Simulation summary

formula  system  functional  remark  lower limit of log10 of the uptake-rate ratio Ru(0001)/AlN at 150 °C  upper bound on log10 of the uptake-rate ratio, Ru(0001) to AlN, at 150 °C
bare Ru(0001) versus AlN(0001), with NH2 on three in four of the top Al atoms and NH3 on the rest  initial uptake of (benzene)(1,3-cyclohexadiene)ruthenium with no inhibitor, precursor at 10 Pa  transition-state theory on optB88-vdW//r²SCAN+rVV10 (no better than guessing on published processes)  r2SCAN+rVV10 missed its lab check on sticking probabilities; first steps on ideal surfaces, not a film's selectivity; the limits are for a further step that takes 1 s or no time; this approach missed its lab check on selectivity; uptake on AlN may be too low; uptake on Ru(0001) may be too high  24.2  26.0